{"compound": "CoNi2", "system": "(001) film, about 12 Å thick ({111} on the underlying cubic axes)", "method": "HSE06", "near-Fermi-level density of states (DOS, window half-width ≈ 0.2 eV) [states/eV per atom]": 0.279, "spin polarization ratio near the Fermi energy [%]": -10.34, "maximum atom-resolved spin moment [μB]": 2.148}